Calculated properties

a neutral Ta atom interacting with a neutral Hg atom in vacuum (lowest-energy state found, zero impact parameter, as a function of c.m. collision energy) was studied in scalar-relativistic MP2 (remark: not checked against measurements), where its distance of closest approach (at 300 eV) equals 1.013 Å. Within scalar-relativistic MP2, a neutral Re atom interacting with a neutral Os atom in vacuum (lowest-energy state found, zero impact parameter, as a function of c.m. collision energy) (remark: not checked against measurements; lacks spin-orbit coupling, which matters here; far from CCSD(T), as second order isn't enough) is found to have a distance of closest approach (at 10 eV) of 1.553 Å and a distance of closest approach (at 30 eV) of 1.413 Å. a neutral Os atom interacting with a neutral Hg atom in vacuum (lowest-energy state found, zero impact parameter, as a function of c.m. collision energy) was studied in scalar-relativistic CCSD(T) (remark: not checked against measurements; lacks spin-orbit coupling, which matters here), where its distance of closest approach (at 30 eV) equals 1.579 Å and its distance of closest approach (at 100 eV) equals 1.279 Å. Within scalar-relativistic CCSD(T), an isolated pair of neutral Si and W atoms (lowest electronic state found, head-on collision, by centre-of-mass energy) (remark: not checked against measurements; lacks spin-orbit coupling, which matters here; a point of its curve is missing) is found to have a distance of closest approach (at 1 eV) of 1.756 Å and a distance of closest approach (at 3 eV) of 1.683 Å.